First-principles data

compound  case  method  remark  Mo 3d5/2 core-level binding energy (CLBE, Fermi-level reference, aligned to one measured peak) [eV]  Mo 3d5/2 CLS relative to the substrate component [eV]
Mo(110)-(2×1) with 0.5 ML of O in threefold hollow sites  surface Mo atom (bonded to 2 O and 10 Mo, and to Cl of the adsorbate; 1.1 Å below the adsorbate-free surface's top heavy atom) beside intact adsorbed HfCp2Cl2, coverage = 0.89/nm2  PBEsol ΔSCF on r2SCAN+rVV10 geometries  its lab check passed, but had no case like this  228.28  0.38